compound; symmetry; case; theory; computed Eg [eV]; observed
C6H3Cl3; #15; -; HSE06+D3; 4.86; -
Hf6Zn4InPb; I4/mmm; +3% biaxial strain in the (001) plane; SCAN+rVV10; 0.00; -
Pd2Si3Ge; #224; -; MS-PBEl; 0.00; -
Mo3Ti; #166; +3% biaxial strain in (11-20), no Poisson relaxation; optB88-vdW; 0.00; -
TiMnO4; P21/c; +2% biaxial strain in the (001) plane; HSE; 1.96; -
hexagonal BN; -; +0.5% [1-100] uniaxial strain; DFT-LDA; 3.38; unstrained BN (hexagonal, P63/mmc): band gap = 6.4 eV (approximate)
NiCa4Se6; #167; -; r²SCAN; 0.21; -
GeC; #160; -; r²SCAN; 2.32; -
Ga2CuAgTe3Se; #7; -; r2SCAN0; 1.19; -
SrO2; #15; +0.75% [010]/[001] shear strain; DFT-LDA; 2.88; -
LaB4C4; #187; +2.4% biaxial strain in (0001), no Poisson relaxation; HSE; 0.00; -
Cr5B3; #140; +1.12% [001]/[100] shear strain; HSE; 0.00; unstrained Cr5B3 (I4/mcm): band gap = 0 eV (metallic, no gap)